interface of GaSb with MgSe0.75Te0.25, coherently strained to (110)-oriented GaSb
functional: HSE06 + SOC
remark: this method failed a lab check: barrier for electrons
conduction band step from the first layer to the second layer: 0.242 eV

Ni3Ga on ZnSe(001)
functional: r2SCAN with HSE06 band edges
remark: this method failed its lab check
φBn: 1.24 eV
φBp: 1.05 eV

P63/mmc Ti2AlN(0001) on Pnma YF3(010)
functional: r2SCAN+rVV10
shortest interfacial contact distance: 2.07 Å
interface dipole Δ: 1.52 eV

InGaSb2 (100) (P-4m2) [zincblende (110)]/ZnGeP2 (110) (I-42d) stack
functional: r2SCAN+rVV10 with HSE06 band edges
valence band step from the substrate to the film: 0.62 eV
conduction band step from the substrate to the film: -1.13 eV

InGaP2 (100) (P-4m2) [zincblende (110)]/RbH (100) (Fm-3m) stack
functional: r2SCAN+rVV10 with HSE06 band edges
valence band step from the substrate to the film: 1.35 eV
conduction band step from the substrate to the film: -0.77 eV

Co2B/AlN (0001)
functional: r2SCAN with HSE06 band edges
remark: this method failed its lab check
φBn: 2.91 eV
φBp: 2.69 eV

substitutional Te on the N site at the Al0.25Ga0.75N/GaN(0001) interface, 2.85×10¹⁴/cm²
functional: HSE06
energy of segregation to the interface from within GaN: -0.02 eV
energy of segregation to the interface from within Al0.25Ga0.75N: -0.23 eV
solute energy within Al0.25Ga0.75N referenced to that within GaN: 0.21 eV
band offset shift (Al0.25Ga0.75N − GaN): 0.11 eV

PtBi2/diamond (001)
functional: r2SCAN with HSE06 band edges
remark: this method failed its lab check
φBn: 4.25 eV
φBp: 1.04 eV